Simulation summary

With ωB97M-V//ωB97X-D3(BJ), we obtain for gaseous TiCl4(AsH3) (name: (arsine)tetrachlorotitanium) a Ti 3d share of the extra electron's orbital in the fragmented anion of 72 %, a Cl 3p share of the extra electron's orbital in the fragmented anion of 19 %, a share of the extra electron's orbital in the fragmented anion that lies outside the free atoms' occupied shells of 8 % and a root-mean-square radius of the extra electron's orbital in the fragmented anion of 1.3 Å.